Computed values

Compound & Case & Functional & Remark & H_rel (298 K, separated reactants as zero) [kJ/mol] \\
\hline
RhCl(PF3)···HI precursor complex on the gas-phase oxidative-addition pathway to RhHClI(PF3) & triplet state & r2SCAN-D4//ωB97X-D3(BJ) & not checked against measurements & -60.0 \\
the product complex of the gas-phase reaction MoH2Cp2 + Si(OSiH3)3 → MoHCp2 + SiH(OSiH3)3 & doublet; second reactant: a molecular model of an E′ centre, which is a threefold Si with an unpaired electron; surface modeled: silica & PW6B95-D3(BJ)//ωB97X-D3(BJ) & not checked against measurements & -156.3 \\
the reactant complex of the gas-phase abstraction ZrF4 + H → ZrF3 + HF & doublet & PBE0-D3(BJ)//ωB97X-D3(BJ) & not checked against measurements & 0.6 \\
intermediate complex in the gas-phase oxidative addition reaction of RhCl(CO) with SiH2Cl2 yielding RhH(SiHCl2)Cl(CO) & S = 1, with both the original and the newly formed bonds & r2SCAN-D4//ωB97X-D3(BJ) & not checked against measurements & -63.0 \\
product complex of the gas-phase reaction C6H5NH2 + Si(OH)3(Si(OH)3) → SiH(OH)3 + Si(OH)3(NHC6H5) & singlet; second reactant: a molecular model of an oxygen vacancy, which is an Si-Si bond; surface modeled: silica & ωB97M-V//ωB97X-D3(BJ) & not checked against measurements & -148.8 \\
reactant complex of the gas-phase ligand exchange Ni(EtCp)2 + AlH3 → NiH(EtCp) + AlH2(EtCp) & triplet state & PW6B95-D3(BJ)//ωB97X-D3(BJ) & not checked against measurements & -60.7 \\
reactant complex of the gas-phase oxygen transfer CuCl + N2O → CuOCl + N2 & S = 0 & PBE0-D3(BJ)//ωB97X-D3(BJ) & not checked against measurements & -99.5 \\
the reactant complex of the gas-phase ligand exchange Ru(dmpd)2 + AlH3 → RuH(dmpd) + AlH2(dmpd) & singlet; dmpd: 2,4-dimethylpentadienyl & r2SCAN-D4//ωB97X-D3(BJ) & not checked against measurements & -52.0 \\
TaCl5···(CH3)3CNH2 reactant complex on the gas-phase protonolysis pathway to Ta((CH3)3CNH)Cl4 + HCl & S = 0 & r2SCAN-D4//ωB97X-D3(BJ) & not checked against measurements & -117.6 \\
product complex of the gas-phase protolysis Rh(cod)Cp + CH3OH → Rh(CH3O)(cod) + CpH & singlet; cod: 1,5-cyclooctadiene & PBE0-D3(BJ)//ωB97X-D3(BJ) & not checked against measurements & 87.7 \\
intermediate in the gas-phase ligand metathesis Ga(CH3)3 + AlI3 → Ga(CH3)2I + Al(CH3)I2 & singlet spin state, old bonds retained alongside the new & PW6B95-D3(BJ)//ωB97X-D3(BJ) & not checked against measurements & -93.3 \\
reactant complex (MoO2Br2 + Si(OH)(OSiH3)3 → MoO(OSi(OSiH3)3)(OH)Br2, gas phase) & singlet; second reactant: a molecular model of a lone silanol; surface modeled: silica & PBE0-D3(BJ)//ωB97X-D3(BJ) & not checked against measurements & -38.4 \\